interstitial-type O defect near the boundary of non-crystalline HfO$_2$ on non-crystalline In$_2$O$_3$, 6.8 Å into the amorphous In2O3 from interface 1, bonded to 1 In + 2 O at charge +2, bonded to 4 In at charge -2 by TASK (remark: one site in one model; a metastable level in HSE06; the glass itself may hold the carrier; includes a wider rearrangement of the stack; the defect moves or rebonds away from this site; not converged with the cell's size; its depth differs with its charge; the same calculation in HSE06 missed its lab check) => ε(0/-1) − E$_{VBM}$, a-In$_2$O$_3$ 1.74 eV, ε(-1/-2) − E$_{VBM}$, a-In$_2$O$_3$ 0.76 eV